Computed values

Within HSE06, the (110) surface of HfZr2NbN4 (P4/mmm) (4.5 Å film) is found to have a density of states within about 0.2 eV of the Fermi energy of 0.412 states/eV per atom.

A 2D sheet of HfTa2Te6 (C2/m) (2 layers) was studied in LDA, where its density of states within about 0.2 eV of the Fermi energy equals 0.630 states/eV per atom.

Within r²SCAN+SOC, Zr5C4N (Immm) is found to have a density of states within about 0.2 eV of the Fermi energy of 0.156 states/eV per atom.

Within r²SCAN+D3(BJ)-ATM, the point defect Ag_Cd (site 4 of 6) in Cd6STe5 (P3m1) (1 in 18) (remark: doubtful) is found to have a theoretical largest spacing between adjacent energy levels near the Fermi level of 0.550 eV.

Ge substituting for P in Al4PAs3 (P-4m2) (1 in 4) was studied in r²SCAN, where its cell length a equals 3.977 angstrom, its length of lattice vector c equals 11.38 angstrom, its doped-site bond distance d_avg, averaged over the 4 nearest neighbours equals 2.470 angstrom and its relative change in volume per atom equals 1.032 %.

Within BLYP, a (10-10) slab of BaPdAg2In4 (R-3m) (6.7 Å film) (remark: doubtful: it includes the strain energy of another functional's geometry) is found to have an E_surf of 0.4 J/m2.

Within r²SCAN+rVV10, Ga5P2AsSb2 (Imm2) is found to have a ΔEf of -0.3 eV per atom.

Within SCAN+rVV10, Ti2Te5Se (Pm) (remark: doubtful: it includes the strain energy of another functional's geometry) is found to have a ΔEf of -0.6 eV per atom.

Within HISS+SOC, V4Ni3 (P6/mmm) is found to have a theoretical band-gap energy of 0.0 eV.

Within HISS, the point defect Ar_i⁰ in SrZnGa (Imm2) (24-atom cell) is found to have a density of states within about 0.4 eV of the Fermi energy of 0.276 states/eV per atom.

CdZn4Se4Te (I-4m2) was studied in PBEsol, where its ΔEf equals -0.6 eV per atom.

A neutral Fe vacancy (next to 4 Fe, 2 Ni and 6 Pt) in Fe6Pt5Ni (Immm) (36-atom cell) was studied in PBEsol, where its density of states within about 0.4 eV of the Fermi energy equals 0.847 states/eV per atom, its spin polarization near the Fermi level equals -30.30 %, its total magnetic moment per cell equals 55.09 μB and its max. atomic spin moment ms equals 2.961 μB.

A 2D sheet of FeWO4Cl (P4/nmm) (2 layers) was studied in rVV10 (remark: not the ground state), where its E_vac − E_VBM equals 7.6 eV.

A (001) slab of Rh4InSn6 (I-42m) (14.5 Å film) was studied in HISS (remark: doubtful), where its density of states within about 0.2 eV of the Fermi energy equals 0.277 states/eV per atom.

Within mBEEF, the (110) surface of CdSnBi2 (I-42d) (7.1 Å film) is found to have a theoretical band-gap energy of 0.0 eV.

Within G0W0+BSE, the (100) surface of MgC2 (P42/mnm) (3.9 Å film) is found to have an Eb (lowest direct exciton) of 2.486 eV and an excitation energy of the lowest-lying bright excitonic state of 4.362 eV.